Simulation summary

We ran r²SCAN on Sr₄Ir₆O₁₉ (I23) and found that its G-modulus is 37 GPa and its Young's modulus is 100 GPa.
We ran r2SCAN+rVV10 on CaNi4Sn2 (I4/mcm) and found that its magnetic moment is 0.0 μB per atom.